First-principles data

crystal & symmetry & system & functional & remark & result & lab value \\
\hline
Cs$_{2}$Ge$_{2}$Cl$_{5}$Br & Cmmm & - & LDA & - & harmonic average of the effective mass of holes over crystal directions 0.056 m_0 & - \\
ZrSSe & - & atomically thin sheet, +3% in-plane biaxial strain & optB88-vdW & - & harmonic average of the effective mass of holes over crystal directions 0.229 m_0; energy difference ΔE with respect to the unstrained lattice 18.07 meV/atom; average in-plane stress σ$_{2D}$ (+ tensile, − compressive) 2.294 N/m & - \\
Sn2WSiO8 & R3m & at 1 GPa & r2SCAN & - & harmonic average of the effective mass of holes over crystal directions 3.139 m_0 & - \\
TiZrPtS$_{6}$ & - & atomically thin sheet, +3% in-plane biaxial strain & PBE & - & harmonic average of the effective mass of holes over crystal directions 0.491 m_0; energy difference ΔE with respect to the unstrained lattice 13.70 meV/atom; average in-plane stress σ$_{2D}$ (+ tensile, − compressive) 2.056 N/m & - \\
SnGe$_{2}$SiO$_{8}$ & P2/m & - & PBEsol & - & harmonic average of the effective mass of holes over crystal directions 1.396 m_0; shear modulus (VRH average) 127.9 GPa; polycrystalline Young's modulus (Hill) 324.1 GPa; Voigt-Reuss-Hill Poisson ratio ν$_{VRH}$ 0.267; polycrystalline longitudinal elastic wave velocity v$_{l}$ 8.186 km/s & - \\
SiTeO$_{4}$ & Cmmm & - & r2SCAN & - & harmonic average of the effective mass of holes over crystal directions 0.516 m_0 & - \\
In$_{2}$Sc$_{5}$N$_{7}$ & C2/m & - & PBEsol & doubtful & harmonic average of the effective mass of holes over crystal directions 0.628 m_0 & - \\
β-sodium disulfide & - & at a pressure of 4 GPa & r2SCAN & doubtful & harmonic average of the effective mass of holes over crystal directions 0.949 m_0 & - \\
SnTiPb$_{2}$O$_{6}$ & P4/mmm & - & PBE & doubtful & harmonic average of the effective mass of holes over crystal directions 0.507 m_0 & - \\
BiSbTe$_{3}$ & Pmc2$_{1}$ & -0.8% isotropic strain within the (001) plane & PBE+D3(BJ) & doubtful: the gap is so narrow that the bands may be inverted & harmonic average of the effective mass of holes over crystal directions 0.137 m_0 & BiSbTe3 (R-3m): hole mass = 0.14 m_e (single crystal, cyclotron mass, field normal to sample surface, p-type metallic sample, Shubnikov-de Haas oscillations) \\
PbGeTi2O6 & I4mm & -3% biaxial strain in the (001) plane, other dimensions held & PBE & - & harmonic average of the effective mass of holes over crystal directions 0.715 m_0; energy difference ΔE with respect to the unstrained lattice 20.68 meV/atom; average in-plane stress (σ$_{xx}$ + σ$_{yy}$)/2 (tensile > 0) -8.318 GPa & - \\
GaB$_{2}$As$_{3}$ & Imm2 & - & revPBE & - & harmonic average of the effective mass of holes over crystal directions 0.201 m_0 & - \\
PbZrO$_{3}$ (PZO) & I4/m & - & PBE & - & harmonic average of the effective mass of holes over crystal directions 1.164 m_0 & - \\
LaLiSb$_{2}$O$_{7}$ & I$\bar{4}$m2 & -3% isotropic strain within the (001) plane & LDA & doubtful & harmonic average of the effective mass of holes over crystal directions 1.271 m_0 & - \\
In$_{4}$P$_{3}$As & Amm2 & - & PBE & - & harmonic average of the effective mass of holes over crystal directions 0.087 m_0 & - \\
SnGeSi2O8 & C2 & +1.2% biaxial strain in the (001) plane & PBEsol & - & harmonic average of the effective mass of holes over crystal directions 3.402 m_0; energy difference ΔE with respect to the unstrained lattice 0.070 meV/atom; average in-plane stress (σ$_{xx}$ + σ$_{yy}$)/2 (tensile > 0) 0.385 GPa & - \\